* gas-phase ligand exchange Ti(N(CH3)2)2Cl2 + Si2H6 → TiH(N(CH3)2)2Cl + SiH3SiH2Cl: transition-state theory with Eckart tunneling on PBE0-D3(BJ)//ωB97X-D3(BJ) (remark: not checked against measurements) log10(k∞/cm³ molecule⁻¹ s⁻¹) at 100 °C -30.4, log10(k∞/cm³ molecule⁻¹ s⁻¹) at 200 °C -27.2, log10(k∞/cm³ molecule⁻¹ s⁻¹) at 300 °C -25.1, log10(k∞/cm³ molecule⁻¹ s⁻¹) at 400 °C -23.6